KIn2TiCl6 in R3, [1-100] axis strained uniaxially by -1% | PET-OMat-S (machine-learned potential) | mean atomic volume 31 Å3/atom
Ba2GaSnP in P2_1/m | TPSS | calculated energy gap 0.0 eV
GaAlP2 in P3m1, +1% equibiaxial strain in (0001) | DFT (PBEsol) (remark: doubtful) | electron effective mass m* 0.15 m_e
FeIn3 in P4_2/mnm | r2SCAN meta-GGA | isotropic Poisson ratio (VRH) 0.256 | longitudinal wave velocity of the polycrystalline aggregate 4.378 km s⁻¹ | v_t (polycrystal) 2.506 km s⁻¹ | Debye temperature from elastic wave velocities 301.4 K
Co4Ni in Immm, -1% equibiaxial strain in (100) | EAM (force field) | mean atomic volume 12 Å3/atom
Y5P in R-3m | optPBE-vdW | E_f -0.5 eV/atom
Hf3Zr2N5 in C2/m, in the unit cell of Hf3Nb2N5 | DFT (PBEsol) | density of electronic states g(E) within roughly 0.2 eV on either side of the Fermi level 0.302 states/eV per atom
ZnBi2O4 in C2/m | PBEsol+D3(BJ) (remark: doubtful: it includes the strain energy of another functional's geometry) | E_f -1.2 eV/atom
NbMoB2 in Amm2 | DFT (PBEsol) (remark: without LO-TO splitting) | highest Γ-point phonon frequency 661 1/cm
A15 Mo3Al, [111] axis strained uniaxially by -1% | MACE-MPA-0 (machine-learned potential) | strain energy E_s 1.108 meV per atom | tension-positive uniaxial stress -2.325 GPa
SnSi4C in P3m1, (0001) plane strained biaxially by -3%, remaining dimensions unchanged | r2SCAN+rVV10 | mean nearest-neighbour (NN) spacing 2.154 Å | distance from tin to the closest atom in its first coordination shell 2.330 Å | longest Sn bond length in the first coordination shell 2.631 Å
Sc3Ta2N5O2 in I4/mmm | r2SCAN meta-GGA | calculated direct band gap 0.540 eV
Nb4W3Mo2 in P-3m1 | r2SCAN meta-GGA | mean atomic volume 17 Å3/atom
LiTmS2 in R-3m | HSE06 hybrid DFT | net magnetization 0.5 μB per atom
MgAgZn2Se4 in P1 | r2SCAN+SOC (remark: doubtful: it includes the strain energy of another functional's geometry) | relative energy E_rel (reference: I-42m ordering) -7.829 meV per atom
fcc Fe in Fm-3m, -0.5% uniaxial strain along [110] | DFT (PBEsol) | calculated energy gap 0.0 eV [observed: unstrained Fe (gamma, Fm-3m): band gap 0 eV (metallic, no gap)]